DFT results

1. ScGaGeSiO7 in P1: SevenNet-l3i5 (machine-learned potential) bulk modulus 136 GPa
2. monoclinic Al7BaCaGa in P2: MACE-MPA-0 (machine-learned potential) bulk modulus 52 GPa
3. orthorhombic As4GaIn3 in Amm2: MACE-MPA-0+D3(BJ) (machine-learned potential) bulk modulus 58 GPa
4. tetragonal GeN4Sn2 in I-42d: DFT (PBEsol) bulk modulus 106 GPa